HSE gives GaH$_{4}$InK$_{2}$ (#38) (remark: doubtful: two programs disagree under PBEsol) a nearest-neighbor distance averaged over all atoms of 2.003 Å and a mean separation ⟨d⟩ between gallium and its 2 closest neighbors of 1.648 Å. HSE gives LiO$_{6}$Sc$_{2}$Ta (#146) (+2.25% biaxial strain parallel to (0001), zero out-of-plane strain) a nearest-neighbor distance averaged over all atoms of 2.019 Å, a shortest bond length from Ta to its first coordination sphere of 1.933 Å and a longest Ta–X distance (X = first-shell neighbor) of 2.074 Å. r²SCAN predicts that RbH2I (Pmmn) (on the lattice of CsH2I) has a nearest-neighbor distance averaged over all atoms of 1.987 Å and a ⟨d⟩ from the Rb site to its 14 NNs of 3.740 Å. HSE predicts that CsNa$_{3}$P$_{2}$Rb$_{2}$ (#166) (in the unit cell of CsRb$_{2}$Na$_{3}$As$_{2}$) has a nearest-neighbor distance averaged over all atoms of 3.119 Å and a ⟨d⟩ from the P site to its 3 NNs of 2.799 Å. r²SCAN predicts that HfO$_{3}$Sn (#11) (in the unit cell of PbHfO$_{3}$) has a nearest-neighbor distance averaged over all atoms of 2.129 Å and a ⟨d⟩ from the Sn site to its 4 NNs of 2.272 Å. GGA-PBEsol predicts that O$_{5}$Pr$_{2}$S$_{2}$Sn$_{2}$ (#139) (in the unit cell of Pr$_{2}$Ti$_{2}$O$_{5}$S$_{2}$) has a nearest-neighbor distance averaged over all atoms of 2.174 Å and a ⟨d⟩ from the Sn site to its 5 NNs of 1.972 Å. r²SCAN gives 4H-silver (#194) (+2.4% [11$\bar{2}$0] uniaxial strain, lateral dimensions fixed) a nearest-neighbor distance averaged over all atoms of 2.907 Å, a shortest bond length from Ag to its first coordination sphere of 2.907 Å and a longest Ag–X distance (X = first-shell neighbor) of 2.980 Å. r²SCAN+rVV10 gives Ga$_{3}$ScSe$_{2}$Te$_{4}$ (#160) (in the unit cell of ScSb$_{3}$Se$_{2}$Te$_{4}$) a nearest-neighbor distance averaged over all atoms of 2.795 Å and a ⟨d⟩ from the Ga site to its 6 NNs of 2.860 Å. r²SCAN predicts that Cu$_{2}$Mg$_{3}$ (#164) (in the unit cell of Mg$_{3}$Zn$_{2}$) has a nearest-neighbor distance averaged over all atoms of 2.650 Å and a ⟨d⟩ from the Cu site to its 11 NNs of 2.846 Å. r²SCAN predicts that Zn2SnGeP4 (I-4) (+3.6% shear strain between [100] and [001]) has a nearest-neighbor distance averaged over all atoms of 2.365 Å, a shortest bond length from P to its first coordination sphere of 2.331 Å and a longest P–X distance (X = first-shell neighbor) of 2.521 Å. r²SCAN predicts that RhPt2Sn (P4/mmm) (+2.4% uniaxial strain along [110], other dimensions held) has a nearest-neighbor distance averaged over all atoms of 2.793 Å, a shortest bond length from Pt to its first coordination sphere of 2.793 Å and a longest Pt–X distance (X = first-shell neighbor) of 2.860 Å. r²SCAN gives BaGaSi (#187) (in the unit cell of BaCuSi) a nearest-neighbor distance averaged over all atoms of 2.758 Å and a ⟨d⟩ from the Ga site to its 3 NNs of 2.398 Å. GGA-PBEsol predicts that Pd2AuIn4 (C2/m) (+4.5% shear strain between [010] and [001]) has a nearest-neighbor distance averaged over all atoms of 2.703 Å, a shortest bond length from Au to its first coordination sphere of 2.762 Å and a longest Au–X distance (X = first-shell neighbor) of 2.910 Å. r²SCAN predicts that B$_{4}$Mo$_{3}$Ti (#25) (in the unit cell of TiNb$_{3}$B$_{4}$) has a nearest-neighbor distance averaged over all atoms of 2.129 Å and a ⟨d⟩ from the Mo site to its 7 NNs of 2.424 Å. r²SCAN gives BaSrCuZn (R3m) (on the lattice of BaSrPtZn) a nearest-neighbor distance averaged over all atoms of 2.945 Å and a ⟨d⟩ from the Cu site to its 3 NNs of 2.582 Å. r²SCAN gives Cu2GeS2Te (Imm2) (+2% uniaxial strain along [010], other dimensions held) a nearest-neighbor distance averaged over all atoms of 2.340 Å, a shortest bond length from Te to its first coordination sphere of 2.632 Å and a longest Te–X distance (X = first-shell neighbor) of 2.633 Å. r²SCAN+D3(BJ) predicts that ClH$_{2}$Lu (#166) (in the unit cell of LuH$_{2}$Br) has a nearest-neighbor distance averaged over all atoms of 2.264 Å and a ⟨d⟩ from the Cl site to its 7 NNs of 2.784 Å. r²SCAN predicts that CsIrSe2 (P-3m1) (lattice fixed to that of CsIrS2) has a nearest-neighbor distance averaged over all atoms of 2.693 Å and a ⟨d⟩ from the Se site to its 3 NNs of 2.475 Å. GGA-PBEsol gives Fe3PtMn2 (Cmmm) (on the lattice of Fe3PtPd2) a nearest-neighbor distance averaged over all atoms of 2.603 Å and a ⟨d⟩ from the Mn site to its 12 NNs of 2.650 Å. r²SCAN predicts that AgGaSn (#69) (in the unit cell of CuGaSn) has a nearest-neighbor distance averaged over all atoms of 2.673 Å and a ⟨d⟩ from the Ag site to its 10 NNs of 2.742 Å. r²SCAN gives AsGa$_{3}$InSb$_{3}$ (#160) (-4.5% biaxial strain parallel to (0001), zero out-of-plane strain) a nearest-neighbor distance averaged over all atoms of 2.538 Å, a shortest bond length from As to its first coordination sphere of 2.420 Å and a longest As–X distance (X = first-shell neighbor) of 2.496 Å. r²SCAN predicts that Ga$_{2}$S$_{5}$ (#87) (remark: doubtful: two programs disagree under PBEsol) has a nearest-neighbor distance averaged over all atoms of 2.318 Å. r²SCAN gives CsCuS (#63) (+2.4% [010] uniaxial strain, lateral dimensions fixed) a nearest-neighbor distance averaged over all atoms of 2.647 Å, a shortest bond length from S to its first coordination sphere of 2.150 Å and a longest S–X distance (X = first-shell neighbor) of 2.150 Å. r²SCAN gives AgIn$_{2}$LiSe$_{4}$ (#82) (in the unit cell of NaLiIn$_{2}$Se$_{4}$) a nearest-neighbor distance averaged over all atoms of 2.639 Å and a ⟨d⟩ from the Ag site to its 4 NNs of 2.713 Å. r²SCAN predicts that H$_{2}$RbSn (#5) (in the unit cell of RbGeH$_{2}$) has a nearest-neighbor distance averaged over all atoms of 2.039 Å and a ⟨d⟩ from the Sn site to its 2 NNs of 1.789 Å. r²SCAN predicts that HfO$_{2}$Sc (#194) (in the unit cell of ScHfN$_{2}$) has a nearest-neighbor distance averaged over all atoms of 2.259 Å and a ⟨d⟩ from the O site to its 6 NNs of 2.262 Å. HSE gives As$_{4}$CdHgSr$_{4}$ (#8) (+1% biaxial strain parallel to (001), zero out-of-plane strain) a nearest-neighbor distance averaged over all atoms of 2.900 Å, a shortest bond length from Cd to its first coordination sphere of 2.715 Å and a longest Cd–X distance (X = first-shell neighbor) of 2.900 Å. HSE predicts that Br$_{6}$HfRb$_{2}$ (#225) (in the unit cell of Rb$_{2}$HfCl$_{6}$) has a nearest-neighbor distance averaged over all atoms of 2.817 Å and a d$_{avg}$ (Br site to first-shell neighbours) of 2.578 Å. GGA-PBEsol predicts that FeCo4Mn (P6/mmm) (+2.4% uniaxial strain along [0001], other dimensions held) (remark: doubtful) has a nearest-neighbor distance averaged over all atoms of 2.329 Å, a shortest bond length from Mn to its first coordination sphere of 2.479 Å and a longest Mn–X distance (X = first-shell neighbor) of 2.587 Å. r²SCAN gives L10 PtZn (in the unit cell of MnPt) a nearest-neighbor distance averaged over all atoms of 2.717 Å and a ⟨d⟩ from the Zn site to its 12 NNs of 2.758 Å. r²SCAN gives alpha-Ti (P63/mmc) (+2.4% biaxial strain in the (10-10) plane, other dimensions held) a nearest-neighbor distance averaged over all atoms of 2.923 Å, a shortest bond length from Ti to its first coordination sphere of 2.923 Å and a longest Ti–X distance (X = first-shell neighbor) of 3.007 Å. r²SCAN predicts that CMgTiZr$_{2}$ (#123) (in the unit cell of MgScZr$_{2}$C) has a nearest-neighbor distance averaged over all atoms of 2.485 Å and a ⟨d⟩ from the Ti site to its 2 NNs of 2.287 Å.